DFT results

Compound  Space group  System  Theory  Remark  Result
Mg2Ni3As  P6_3/mmc, hexagonal  (10-10) slab, 12.9 Å thick film  hybrid DFT (HSE06)  -  electronic density of states near the Fermi level (within about 0.2 eV) 0.410 states/eV per atom
Pt2Pd3Zn2  C2/m, monoclinic  (100) slab, 8.7 Å thick film  hybrid DFT (HSE06)  -  electronic density of states near the Fermi level (within about 0.2 eV) 0.530 states/eV per atom
SrLa5In4  P4/mmm, tetragonal  (110) slab, 8.3 Å thick film  DFT (r2SCAN)  -  electronic density of states near the Fermi level (within about 0.2 eV) 1.222 states/eV per atom
Zr3TaC2N2  R-3m  (11-20) surface, 8.0 Å film  SG4  -  electronic density of states near the Fermi level (within about 0.2 eV) 0.390 states/eV per atom
NiCu  C2/m, monoclinic  (001) slab, 3.8 Å thick film  DFT-LDA  -  electronic density of states near the Fermi level (within about 0.2 eV) 1.869 states/eV per atom; spin polarization near EF -46.02 %; maximum site-projected spin moment 0.223 μB
LaScP2  R-3m, rhombohedral  -  DFT (r2SCAN)  -  electronic density of states near the Fermi level (within about 0.2 eV) 0.100 states/eV per atom
IrRh2CoAl4  R-3m  (11-20) surface, 6.2 Å film  DFT (r2SCAN)  doubtful  electronic density of states near the Fermi level (within about 0.2 eV) 0.369 states/eV per atom; spin polarization near EF -9.68 %
CrPd4Au4  I4/mmm  (100) surface, 8.4 Å film  BEEF-vdW  not the ground state  electronic density of states near the Fermi level (within about 0.2 eV) 0.796 states/eV per atom; spin polarization near EF 43.50 %; maximum site-projected spin moment 3.367 μB
ZrNb3Al2C2  P3m1, trigonal  (11-20) slab, 4.7 Å thick film  DFT (PBEsol)  -  electronic density of states near the Fermi level (within about 0.2 eV) 0.714 states/eV per atom
Sc4SnBiN2  P-6m2, hexagonal  (11-20) slab, 6.6 Å thick film  DFT (r2SCAN)  -  electronic density of states near the Fermi level (within about 0.2 eV) 0.673 states/eV per atom
TiPt2  Immm, orthorhombic  (010) slab, 9.4 Å thick film  DFT (PBEsol)  -  electronic density of states near the Fermi level (within about 0.2 eV) 0.972 states/eV per atom
NbPtAu  Cmcm  (001) surface, 11.6 Å film  LDA (VWN)  -  electronic density of states near the Fermi level (within about 0.2 eV) 0.893 states/eV per atom
TiIrPt  P6_3/mmc, hexagonal  (11-20) slab, 8.7 Å thick film  vdW-DF3-opt2  -  electronic density of states near the Fermi level (within about 0.2 eV) 0.691 states/eV per atom
Ag8Cu  C2/m, monoclinic  (100) slab, 8.7 Å thick film  WC  doubtful  electronic density of states near the Fermi level (within about 0.2 eV) 0.301 states/eV per atom
Nb2BAs  P6_3/mmc, hexagonal  (11-20) slab, 8.4 Å thick film  v2-sregTM  -  electronic density of states near the Fermi level (within about 0.2 eV) 0.558 states/eV per atom
Ru4Rh3  P63/m  (0001) surface, 6.4 Å film  DFT (PBEsol)  -  electronic density of states near the Fermi level (within about 0.2 eV) 1.625 states/eV per atom